Zn(In) in Mg2Ag2In (space group No. 127) (substituted fraction x = 1/6) was studied in DFT-r2SCAN, where its cell parameter a equals 7.520 angstrom, its unit-cell edge length c equals 3.458 angstrom, its average distance from the dopant site to its 14 nearest neighbors equals 3.184 angstrom and its atomic volume change ΔΩ/Ω0 equals -1.063 %.
Within DFT-r2SCAN, Y substituting for Sc in a sheet of Sc2Se3 (1 in 14) is found to have a cell parameter a of 3.898 angstrom, a separation of the outermost nuclei along the surface normal of 6.278 angstrom, an average distance from the dopant site to its 6 nearest neighbors of 2.845 angstrom and a per-atom area change ΔA/A0 of 1.065 %.
Within DFT-r2SCAN, La2Pt3GaSi4 (space group C222) is found to have a cell parameter a of 6.066 angstrom, a unit cell dimension b of 6.070 angstrom and a unit-cell edge length c of 9.994 angstrom.
Within DFT-r2SCAN, Cl(Se) (site 3 of 3) in Cd2Hg3Se3Te2 (space group No. 8) (substituted fraction x = 1/9) is found to have a cell parameter a of 7.833 angstrom, a unit cell dimension b of 4.526 angstrom, a unit-cell edge length c of 18.37 angstrom, an average distance from the dopant site to its 4 nearest neighbors of 3.042 angstrom and an atomic volume change ΔΩ/Ω0 of 1.540 %.
Within DFT-r2SCAN, Fe2Pd8Al (space group C2/m) is found to have a cell parameter a of 13.70 angstrom, a unit cell dimension b of 3.977 angstrom, a unit-cell edge length c of 6.049 angstrom, a crystallographic density Dx of 10.36 g/cc, an average distance from each atom to its closest neighbor of 2.614 angstrom and a ∠(a, c) of the conventional cell of 105.6 degrees.
Pd2AgSn4 (space group No. 12) was studied in DFT-PBEsol, where its cell parameter a equals 7.529 angstrom, its unit cell dimension b equals 4.357 angstrom, its unit-cell edge length c equals 9.556 angstrom, its crystallographic density Dx equals 8.736 g/cc, its average distance from each atom to its closest neighbor equals 2.729 angstrom and its average bond length from Ag to its 8 closest atoms equals 2.865 angstrom.
Within DFT-r2SCAN, InGa4AlP6 (space group No. 5) is found to have a cell parameter a of 5.530 angstrom, a unit cell dimension b of 16.58 angstrom and a unit-cell edge length c of 5.537 angstrom.
Ru3Co2Ni (space group P3m1) was studied in DFT-PBEsol, where its cell parameter a equals 2.625 angstrom, its unit-cell edge length c equals 12.16 angstrom, its crystallographic density Dx equals 10.98 g/cc, its average distance from each atom to its closest neighbor equals 2.498 angstrom and its min. internuclear distance equals 2.412 angstrom.
Within DFT-HSE06, CsTlF2 (space group No. 12) is found to have a cell parameter a of 13.41 angstrom, a unit cell dimension b of 5.626 angstrom, a unit-cell edge length c of 6.277 angstrom, a crystallographic density Dx of 5.912 g/cc, an average distance from each atom to its closest neighbor of 2.539 angstrom and a ∠(a, c) of the conventional cell of 117.1 degrees.
LaCrP2O8 (space group No. 147) was studied in DFT-HSE06, where its cell parameter a equals 4.950 angstrom and its unit-cell edge length c equals 6.864 angstrom.
Within DFT-r2SCAN, B(O) in Zr6NO (space group No. 163) (substituted fraction x = 1/4) is found to have a cell parameter a of 5.686 angstrom, a unit-cell edge length c of 10.53 angstrom, an average distance from the dopant site to its 6 nearest neighbors of 2.360 angstrom and an atomic volume change ΔΩ/Ω0 of 1.555 %.
Ti(Hf) in HfRuNiZn (space group No. 47) (25% Ti substitution) was studied in DFT-r2SCAN, where its cell parameter a equals 3.332 angstrom, its unit cell dimension b equals 4.042 angstrom, its unit-cell edge length c equals 4.147 angstrom, its average distance from the dopant site to its 12 nearest neighbors equals 2.692 angstrom and its atomic volume change ΔΩ/Ω0 equals -2.186 %.
Cd(V) in Ca3VN3 (space group No. 63) (substituted fraction x = 1/4) was studied in DFT-HSE06, where its cell parameter a equals 8.791 angstrom, its unit cell dimension b equals 10.35 angstrom, its unit-cell edge length c equals 4.976 angstrom, its average distance from the dopant site to its 3 nearest neighbors equals 2.191 angstrom and its atomic volume change ΔΩ/Ω0 equals 2.422 %.
Experimentally, CuGeO3 (Pmma) has a density of 5.11 g/cm³. copper germanate (CuGeO3) (space group No. 14) was studied in DFT-HSE06, where its cell parameter a equals 4.869 angstrom, its unit cell dimension b equals 6.767 angstrom, its unit-cell edge length c equals 6.228 angstrom, its crystallographic density Dx equals 5.973 g/cc, its average distance from each atom to its closest neighbor equals 1.828 angstrom and its ∠(a, c) of the conventional cell equals 93.49 degrees.
NbRuCo4 (space group F-43m) was studied in DFT-r2SCAN, where its cell parameter a equals 6.664 angstrom.
Within DFT-r2SCAN, Sb substituting for Bi in Pd6CuBi (space group P4/mmm) (1 in 4) is found to have a cell parameter a of 4.029 angstrom, a unit-cell edge length c of 7.670 angstrom, an average distance from the dopant site to its 12 nearest neighbors of 2.823 angstrom and an atomic volume change ΔΩ/Ω0 of -0.800 %.